Computed values

Compound	Space group	Case	Functional	Remark	Result
L12 PtNi3	Pm-3m	Ag substituting for Pt, 1 in 8	PW91	-	electronic density of states near the Fermi level (within about 0.4 eV) 1.476 states/eV per atom; spin polarization ratio near the Fermi energy -60.57 %; total magnetic moment per cell 19.01 Bohr magnetons; highest spin moment of any atom 0.702 Bohr magnetons
Ti2CN	R-3m	neutral H interstitial, 28-atom cell	r2SCAN meta-GGA	-	electronic density of states near the Fermi level (within about 0.4 eV) 0.298 states/eV per atom
PtNi2CuAl6	P3m1, trigonal	-	r2SCAN meta-GGA	-	electronic density of states near the Fermi level (within about 0.4 eV) 0.210 states/eV per atom
SrPd2As2	P4/nmm, tetragonal	neutral Pd on the As site (Pd_As) (5-fold site), supercell size: 30 atoms	DFT (PBE)	-	electronic density of states near the Fermi level (within about 0.4 eV) 0.491 states/eV per atom
TaMo3S6Se2	Imm2, orthorhombic	neutral S monovacancy (V_S) (next to 3 Mo), supercell size: 24 atoms	PBE+D3(BJ)	-	electronic density of states near the Fermi level (within about 0.4 eV) 0.307 states/eV per atom
CuAg3In3Sn	Pmm2, orthorhombic	-	DFT (PBE)	-	electronic density of states near the Fermi level (within about 0.4 eV) 0.341 states/eV per atom; energy relative to the composition-weighted average of Cu4In3Sn and Ag4In3Sn in their Pmm2 forms 15.05 meV atom⁻¹
ZrTiN2	Amm2, orthorhombic	neutral N monovacancy (V_N) (site 2 of 6), supercell size: 24 atoms	r2SCAN meta-GGA	-	electronic density of states near the Fermi level (within about 0.4 eV) 0.424 states/eV per atom
CuZnS2	P3m1, trigonal	P-on-S substitution (P_S) (next to 1 Cu and 3 Zn), 12.5% P doping, +2% biaxial strain in the (0001) plane	DFT (PBEsol)	-	electronic density of states near the Fermi level (within about 0.4 eV) 0.603 states/eV per atom
Sn4S7Te	P3m1, trigonal	Al-on-Sn substitution (Al_Sn) (site 4 of 4), x_Al = 6.25%	PBE+D3(BJ)	-	electronic density of states near the Fermi level (within about 0.4 eV) 0.225 states/eV per atom
LiCoAs	P4/nmm, tetragonal	neutral Co monovacancy (V_Co), supercell size: 24 atoms	SCAN	doubtful	electronic density of states near the Fermi level (within about 0.4 eV) 0.508 states/eV per atom
Pt2NiCu9	P4/mmm, tetragonal	Au-on-Cu substitution (Au_Cu) (site 4 of 4), x_Au = 5.56%	DFT (PBE)	doubtful	electronic density of states near the Fermi level (within about 0.4 eV) 0.471 states/eV per atom
CdSnPAs	R3m, rhombohedral	neutral P monovacancy (V_P), supercell size: 28 atoms	DFT (PBEsol)	-	electronic density of states near the Fermi level (within about 0.4 eV) 0.306 states/eV per atom
Ti3AlN4	P3m1, trigonal	neutral N monovacancy (V_N) (site 3 of 4), supercell size: 32 atoms	r2SCAN meta-GGA	-	electronic density of states near the Fermi level (within about 0.4 eV) 0.511 states/eV per atom
Hf3Nb5C2N6	Amm2, orthorhombic	-	DFT (PBE)	-	electronic density of states near the Fermi level (within about 0.4 eV) 0.355 states/eV per atom
Ta6GeSi	Pm-3, cubic	In-on-Si substitution (In_Si), on 1 of 4 sublattice sites	r2SCAN meta-GGA	-	electronic density of states near the Fermi level (within about 0.4 eV) 0.837 states/eV per atom
ZrWCS	P-6m2, hexagonal	-	DFT (PBE)	-	electronic density of states near the Fermi level (within about 0.4 eV) 0.428 states/eV per atom
rutile IrO2	-	Sb-on-Ir substitution (Sb_Ir), on 1 of 8 sublattice sites	DFT (PBE)	-	electronic density of states near the Fermi level (within about 0.4 eV) 0.422 states/eV per atom
TaSiC2	P3m1, trigonal	Al-on-Si substitution (Al_Si) (site 1 of 2), on 1 of 8 sublattice sites	DFT (PBE)	-	electronic density of states near the Fermi level (within about 0.4 eV) 0.217 states/eV per atom
SnSi5C4Ge2	P3m1, trigonal	-	DFT-LDA	-	electronic density of states near the Fermi level (within about 0.4 eV) 0.162 states/eV per atom
CuSn5O6	P4mm, tetragonal	Ga-on-Sn substitution (Ga_Sn) (site 3 of 5), x_Ga = 20%	DFT-LDA	-	electronic density of states near the Fermi level (within about 0.4 eV) 0.131 states/eV per atom
InBSb2	P-4m2, tetragonal	-	revTPSS	-	electronic density of states near the Fermi level (within about 0.4 eV) 0.157 states/eV per atom
Al3Co	Pm-3m, cubic	-	DFT (PBE)	-	electronic density of states near the Fermi level (within about 0.4 eV) 0.418 states/eV per atom; G_VRH 60.79 GPa; Young's modulus (Voigt–Reuss–Hill average) 157.2 GPa; highest zone-center phonon frequency of the computed cell 393.6 cm⁻¹; mixing enthalpy (reference states: Al and Co, both in space group Fm-3m) -212.9 meV atom⁻¹; Hill-averaged Poisson ratio 0.293
Ga2AlN2As	P3m1, trigonal	Mg-on-Al substitution (Mg_Al), on 1 of 4 sublattice sites	DFT (PBEsol)	-	electronic density of states near the Fermi level (within about 0.4 eV) 0.098 states/eV per atom
hcp Cd	P63/mmc	-	PBE+D3(BJ)	-	electronic density of states near the Fermi level (within about 0.4 eV) 0.261 states/eV per atom